r2SCAN predicts that monoclinic Na4Ba2SrCaBi4 [C2/m, monoclinic] has an average distance from the Na site to its 7 nearest neighbors of 3.306 angstrom.